orthorhombic Mn1 O3 Pt1 (#44)
functional: r2SCAN
magnetic moment per atom: 0.00 μ_B/atom

PtIrO4 (P2/m)
functional: r2SCAN
magnetic moment per atom: 0.00 μ_B/atom

orthorhombic Cl4 F3 Gd2 K1 (#65)
functional: r2SCAN
remark: the magnetic order is undecided
magnetic moment per atom: 0.00 μ_B/atom

tetragonal B1 Na1 S6 Sn2 (#122)
functional: r2SCAN
magnetic moment per atom: 0.00 μ_B/atom

rhombohedral F6 Hf1 Ra1 (#166)
functional: r2SCAN+rVV10
magnetic moment per atom: 0.00 μ_B/atom

LaThPN4 (P21/m)
functional: r2SCAN+rVV10
magnetic moment per atom: 0.00 μ_B/atom

tetragonal Ba2 K1 S5 V1 (#140)
functional: PBE
magnetic moment per atom: 0.00 μ_B/atom

cubic Br6 Cs2 Rb1 Sb1 (#225)
functional: HSEsol
magnetic moment per atom: 0.00 μ_B/atom

hexagonal I4 Pt1 Ra3 (#176)
functional: r2SCAN+rVV10
magnetic moment per atom: 0.00 μ_B/atom

monoclinic B1 Se3 Tl1 (#9)
functional: r2SCAN
magnetic moment per atom: 0.00 μ_B/atom

hexagonal Cl3 H1 Si1 (#173)
functional: r2SCAN+rVV10
magnetic moment per atom: 0.00 μ_B/atom

cubic Ca2 Rb1 Tl1 (#225)
functional: r2SCAN
magnetic moment per atom: 0.00 μ_B/atom

orthorhombic Ba1 Lu2 Mg1 O5 (#71)
functional: HSE06
magnetic moment per atom: 0.00 μ_B/atom

trigonal As2 Sr1 Zn2 (#164)
functional: r2SCAN+rVV10
magnetic moment per atom: 0.00 μ_B/atom

Cu2ZnSiTe4 (I-4)
functional: r2SCAN
magnetic moment per atom: 0.00 μ_B/atom

Ba2YRuO6 (Fm-3m)
functional: PBE
magnetic moment per atom: 0.00 μ_B/atom

Ta2VC2 (Cmcm)
functional: r2SCAN
magnetic moment per atom: 0.00 μ_B/atom

orthorhombic Ca1 Sr1 Zn2 (#59)
functional: r2SCAN
magnetic moment per atom: 0.00 μ_B/atom

orthorhombic zinc dihydroxide (#33)
functional: r2SCAN+rVV10
magnetic moment per atom: 0.00 μ_B/atom

orthorhombic arsenic(V) chloride (#59)
functional: r2SCAN+rVV10
magnetic moment per atom: 0.00 μ_B/atom

vacancy-ordered double perovskite potassium hexabromostannate(IV) (#225)
functional: r2SCAN
magnetic moment per atom: 0.00 μ_B/atom

KVH3 (P63/mmc)
functional: r2SCAN
magnetic moment per atom: 0.00 μ_B/atom

orthorhombic B6 Lu3 Os8 (#69)
functional: r2SCAN
magnetic moment per atom: 0.00 μ_B/atom

orthorhombic Ba1 Ca1 Sn1 (#62)
functional: PBE
magnetic moment per atom: 0.00 μ_B/atom

tetragonal stannic fluoride (#98)
functional: PBE
magnetic moment per atom: 0.00 μ_B/atom

Na2SiO2Te (P21)
functional: r2SCAN
magnetic moment per atom: 0.00 μ_B/atom

EuVO3 (Pnma)
functional: r2SCAN
magnetic moment per atom: 0.00 μ_B/atom

monoclinic Fe2 Li1 O3 (#3)
functional: r2SCAN+U+rVV10
magnetic moment per atom: 0.00 μ_B/atom

IrSiP3H4 (Cm)
functional: r2SCAN
magnetic moment per atom: 0.00 μ_B/atom

monoclinic Al7 Cr6 Cu7 Se20 (#5)
functional: r2SCAN+rVV10
magnetic moment per atom: 0.60 μ_B/atom

TiP2O7 (Pa-3)
functional: r2SCAN
magnetic moment per atom: 0.00 μ_B/atom

LuO(OH) (R-3m)
functional: r2SCANh
magnetic moment per atom: 0.00 μ_B/atom